Computed values

## β-Si<sub>3</sub>N<sub>4</sub>, point defect Au<sub>i</sub>, charge -2, spin 1/2, about Cs symmetry, nucleus: Si with 4 N at 1.69 to 1.75 Å, 3.17 Å from the atom with the most spin, mean of 2 alike
DD-PBE0 on HSE06 geometries results
remark: this charge is never the stable one; the isotropic part lacks core polarization
²⁹Si a<sub>iso</sub>: -55.3 MHz
silicon-29 dipolar hyperfine coupling constant (A∥ − A<sub>iso</sub>)/2: -2.90 MHz

## Si, point defect Se<sub>Si</sub>, charge +1, spin 1/2, about Td symmetry, nucleus: Si with 3 Si at 2.34 Å and 1 Se at 2.53 Å, with the most spin, mean of 4 alike
r²SCAN on HSE06 geometries results
remark: the isotropic part lacks core polarization
²⁹Si a<sub>iso</sub>: -32.5 MHz
silicon-29 dipolar hyperfine coupling constant (A∥ − A<sub>iso</sub>)/2: -13.0 MHz

## alpha-quartz SiO2 [P3221], Al on Si's site next to N on O's site, charge +1, spin 1/2, about C1 symmetry, nucleus: Si with 3 O at 1.59 to 1.63 Å and 1 N at 1.82 Å, 1.82 Å from the atom with the most spin
PBEsol on HSE06 geometries results
remark: the isotropic part lacks core polarization
²⁹Si a<sub>iso</sub>: 15.4 MHz
silicon-29 dipolar hyperfine coupling constant (A∥ − A<sub>iso</sub>)/2: -1.16 MHz

## 4H-SiC, point defect Co<sub>i</sub>, 4H polytype, charge +1, spin 1, about C3v symmetry, nucleus: Si with 4 C at 1.81 to 1.98 Å and 1 Co at 2.12 Å, 2.12 Å from the atom with the most spin, mean of 3 alike
r²SCAN on HSE06 geometries results
remark: the isotropic part lacks core polarization
²⁹Si a<sub>iso</sub>: 1.83 MHz
silicon-29 dipolar hyperfine coupling constant (A∥ − A<sub>iso</sub>)/2: 0.89 MHz